Calculated properties

K2BiNbO6 (Fm-3m) by G0W0 from r2SCAN -> Nv*K* (electrons, G_0W_0) 2.9, G₀W₀ conduction-band effective mass in the light-mass direction 0.27 mₑ, G₀W₀ conduction-band effective mass in the heavy-mass direction 0.27 mₑ, assured electron complexity factor (G0W0) 2.9, assured m*_DOS,e (G₀W₀) 0.55 mₑ
alpha-Zr2N2S by G0W0 from r2SCAN -> Nv*K* (electrons, G_0W_0) 2.1, G₀W₀ conduction-band effective mass in the light-mass direction 0.33 mₑ, G₀W₀ conduction-band effective mass in the heavy-mass direction 0.72 mₑ, assured electron complexity factor (G0W0) 2.1, assured m*_DOS,e (G₀W₀) 0.67 mₑ
CsBC5 (P-6m2, hexagonal) by G0W0 from r2SCAN -> Nv*K* (electrons, G_0W_0) 1, G₀W₀ conduction-band effective mass in the light-mass direction 0.49 mₑ, G₀W₀ conduction-band effective mass in the heavy-mass direction 0.54 mₑ, assured electron complexity factor (G0W0) 1, assured m*_DOS,e (G₀W₀) 0.49 mₑ
K2BiTaO6 (Fm-3m, cubic) by G0W0 from r2SCAN -> Nv*K* (electrons, G_0W_0) 2.9, G₀W₀ conduction-band effective mass in the light-mass direction 0.28 mₑ, G₀W₀ conduction-band effective mass in the heavy-mass direction 0.28 mₑ, assured electron complexity factor (G0W0) 2.9, assured m*_DOS,e (G₀W₀) 0.57 mₑ
V2O5 (divanadium pentoxide) (Ama2, orthorhombic) by G0W0 from r2SCAN -> Nv*K* (electrons, G_0W_0) 1, G₀W₀ conduction-band effective mass in the light-mass direction 1.13 mₑ, G₀W₀ conduction-band effective mass in the heavy-mass direction 1.14 mₑ, assured electron complexity factor (G0W0) 1, assured m*_DOS,e (G₀W₀) 1.10 mₑ
1T-platinum disulphide (P-3m1, trigonal) by G0W0 from r2SCAN -> Nv*K* (electrons, G_0W_0) 6.5, G₀W₀ conduction-band effective mass in the light-mass direction 0.37 mₑ, G₀W₀ conduction-band effective mass in the heavy-mass direction 0.45 mₑ, assured electron complexity factor (G0W0) 6.4, assured m*_DOS,e (G₀W₀) 1.35 mₑ
TlBa2NbO6 (R-3, rhombohedral) by G0W0 from r2SCAN -> Nv*K* (electrons, G_0W_0) 2.9, G₀W₀ conduction-band effective mass in the light-mass direction 0.34 mₑ, G₀W₀ conduction-band effective mass in the heavy-mass direction 0.35 mₑ, assured electron complexity factor (G0W0) 2.9, assured m*_DOS,e (G₀W₀) 0.70 mₑ
ZnPdO3 (P-31c, trigonal) by G0W0 from r2SCAN -> Nv*K* (electrons, G_0W_0) 6.8, G₀W₀ conduction-band effective mass in the light-mass direction 0.72 mₑ, G₀W₀ conduction-band effective mass in the heavy-mass direction 1.46 mₑ, assured electron complexity factor (G0W0) 6.8, assured m*_DOS,e (G₀W₀) 3.92 mₑ